Mn3O4 (trimanganese tetraoxide) (I4_1/amd), Fe atom occupying a Mn lattice site (site 1 of 2), 1 out of 12 by DFT-PBEsol => cell length a 5.677 angstrom, lattice parameter c 9.247 angstrom, average distance from the impurity site to the 4 nearest atoms 1.915 angstrom, change in cell volume per atom -1.011 %
Nb2WMo2 (100) (C2/m), film thickness 13.0 Å by revPBE => electronic density of states near the Fermi level (within about 0.2 eV) 0.655 states/eV per atom
ordered Si0.5Ge0.5O2 (100) (Cmmm), film thickness 6.1 Å by DFT-PBE => E_vac − E_CBM 5.22 eV
Fe3Ni2 (R-3m) by DFT-PBEsol => cell length a 3.972 angstrom, lattice parameter c 12.10 angstrom, volumetric mass density 8.584 g cm⁻³, average nearest-neighbor distance 2.398 angstrom, minimum interatomic distance 2.384 angstrom
beta-thorium tetrachloride (110), film thickness 11.9 Å by r2SCAN+rVV10 => computed band-gap energy 4.09 eV
Li3Ga2AlO6 (C2/m) by DFT (LDA) (remark: without LO-TO splitting) => highest phonon wavenumber at q = 0 (without LO–TO splitting) 678 cm^-1
WSTe (R3m), nanosheet, 2L by rev-vdW-DF2 => cleavage energy Ecl 0.57 J m-2
Zn3S2Se (010) (Cc), film thickness 11.4 Å by PBE+D3 => VBM depth below vacuum 5.86 eV
SrN2 (strontium diazenide) (I4/mmm), neutral N-site vacancy, N-rich limit, 24-atom supercell by DFT-PBE => defect formation enthalpy ΔHf 0.68 eV
Fe2RhCo (110) (P4/mmm), film thickness 6.1 Å by PW91 => magnetization M 2.18 μB/atom
PdNiGeSi (P2_1), Cu atom occupying a Ni lattice site, 1 out of 8 by PET-OMat-S (machine-learned potential) => energy of substitution 0.82 eV
In4Se3S (P3m1), Hg substituting for In (site 3 of 4), 1 in 16 by PBEsol+D3(BJ) (remark: doubtful: it includes the strain energy of another functional's geometry) => energy of substitution 1.00 eV